Calculations on tetragonal TiGa$_3$ (001) deposited on orthorhombic Sr$_3$Sn$_2$O$_7$ (100) with r2SCAN+rVV10 yield a minimum atom–atom distance between film and substrate of 1.74 angstrom and an interfacial dipole energy of 2.37 eV. Calculations on the Cr (110)/1L SnO contact with r2SCAN+rVV10 with HSE06 band edges (remark: this method failed a lab check: a barrier's change between two contacts, against spectra) yield a φ$_{Bn}$ of 1.654 eV and a φ$_{Bp}$ of 2.334 eV.